Task: estimate the r2SCAN+rVV10 result for a surface Ru atom (bonded to 9 Ru, and to O and C of the adsorbate; 1.2 Å below the adsorbate-free surface's top heavy atom; one of 2 alike) beside the adsorbed product of the step Ru(dmbd)(CO)3 → C9H9O3Ru* + H* (Ru(dmbd)(CO)3 dissociates at a C-H bond of one of the diene's methyls; dmbd = 2,3-dimethylbutadiene) on Ru(0001), with a quarter layer of O in hcp hollows (2×2) (coverage 0.99 per nm²) (remark: the product may have lower forms).
Answer: shortest bond length Ru-Ru 2.56 Å, longest bond length Ru-Ru 2.75 Å, bond length Ru-O (to the adsorbate) 2.15 Å and bond length Ru-C (to the adsorbate) 2.19 Å